* Ta3C2 [R-3c]: r2SCAN meta-GGA formation energy -0.68 eV per atom
* ScZrIn intermetallic [P63/mmc]: HSE06 hybrid DFT (remark: doubtful: it includes the strain energy of another functional's geometry) formation energy -0.36 eV per atom